r2SCAN gives rock-salt GeS [Fm-3m, No. 225] a shear modulus (VRH average) of 53.69 GPa, a polycrystalline Young's modulus (Hill) of 127.6 GPa, a single-crystal elastic constant C11 of 186.4 GPa, a single-crystal elastic constant C12 of 9.12 GPa, a single-crystal elastic constant C44 of 37.91 GPa and a polycrystalline Poisson's ratio ν (Hill average) of 0.188.
PET-OMat-S (machine-learned potential) gives C3 Hf1 Nb1 W1 [P3m1, No. 156] a shear modulus (VRH average) of 176.2 GPa, a polycrystalline Young's modulus (Hill) of 438.5 GPa, a single-crystal elastic constant C11 of 499.9 GPa, a single-crystal elastic constant C12 of 164.2 GPa, a single-crystal elastic constant C13 of 189.8 GPa and a single-crystal elastic constant C33 of 487.6 GPa.
MACE-MPA-0 (machine-learned potential) predicts that Tl2ZnSnS4 [C2/m] has a shear modulus (VRH average) of 13.45 GPa, a polycrystalline Young's modulus (Hill) of 34.08 GPa, a polycrystalline Poisson's ratio ν (Hill average) of 0.267, a vL (polycrystal) of 2.616 km s⁻¹, a polycrystalline transverse sound velocity of 1.475 km s⁻¹ and a Debye temperature from elastic wave velocities of 168.9 K.
PET-OMAD-S (machine-learned potential) gives InGa2NAs2 [P3m1] a shear modulus (VRH average) of 21.46 GPa, a polycrystalline Young's modulus (Hill) of 58.55 GPa, a single-crystal elastic constant C11 of 88.91 GPa, a single-crystal elastic constant C12 of 65.97 GPa, a single-crystal elastic constant C13 of 46.56 GPa and a single-crystal elastic constant C33 of 161.7 GPa.